DFT results

formula & symmetry & system & functional & remark & result \\
\hline
Ni3Al & Pm-3m & interstitial N, under 1 bar of N2, if no compound forms & DFT-r2SCAN & not checked against measurements; run without spin, though r2SCAN would give the crystal moments; beyond the dilute limit, so only a formal value & log10 of the nitrogen solubility (atoms per host atom) at 100 °C -1.8 \\
Ag & Fm$\bar{3}$m & N at a vacancy trap site, exposed to NH$_{3}$ and H$_{2}$ at 1 bar each, equilibrium vacancy population, compound formation suppressed & r²SCAN+rVV10 on rescaled r²SCAN geometries & not checked against measurements; a site further from the vacancy may bind it more & log10 of the nitrogen solubility (atoms per host atom) at 100 °C -58.8; log10 of the nitrogen solubility (atoms per host atom) at 400 °C -31.4; log10 of the nitrogen solubility (atoms per host atom) at 800 °C -18.5 \\